Computed values

We ran r²SCAN on MnCoSi4 in P4/mmm, tetragonal and found that its wavenumber of the lowest-lying optical phonon at the Brillouin zone centre (negative if imaginary) is 112.8 cm-1.